{"compound": "Sr/Hf co-doped rocksalt GaN with 4.17% Sr and 4.17% Hf on the cation sites", "system": "stress-free, one quasi-random Ga44Sr2Hf2N48 cell", "method": "GGA-PBEsol", "remark": "not checked against measurements", "lattice constant a [Å]": 4.290}
{"compound": "adsorbate-free β-Si₃N₄(0001)", "system": "etch step Br2(g) → Br (on 1 N and 1 Si) + Br (on 1 Si) (Br2 breaking its Br-Br bond), 1.50 nm² cell", "method": "HSE06-D3(BJ)//r2SCAN+rVV10", "remark": "not checked against measurements; a lower path may exist; the surface is metastable, as it has a lower form", "E_a (from the adsorbed state) [eV]": 0.54, "E_TS (relative to separated reactants) [eV]": -0.92, "ΔE‡_rev [eV]": 0.89}
{"compound": "monoclinic HfO2", "space_group": "P21/c", "system": "Nb on Hf's site next to interstitial H, net spin 0 μB at charge +2 and 1 μB at charge +1, in a metastable form at charge +1", "method": "r²SCAN", "remark": "the pair isn't bound at some charges; the host also self-traps holes; such energies were too low in their lab check", "vertical PL energy, valence band hole captured by the defect at q = +1 [eV]": 2.12, "optical ionization energy (vertical) for hole detrapping from charge +2 [eV]": 3.79}
{"compound": "Si₀.₅Ge₀.₅(100) with OH and H coadsorbed at the Si and Ge sites, respectively, of every dimer, on alternate sides of the row", "system": "C atom (in C8H25N4Zr; bonded to 3 H and N; one of 8 alike) of reacted Zr(NMe2)4 (turned into C8H25N4Zr (with H from the slab, on O)), coverage 0.82 per nm²", "method": "HSE06 ΔSCF on r2SCAN+rVV10 geometries", "remark": "its lab check passed, but had no case like this; one random arrangement of the alloy; other products may be lower", "C 1s BE (vs. E_vac of the adsorbate-free surface, one-point calibration to experiment) [eV]": 290.37}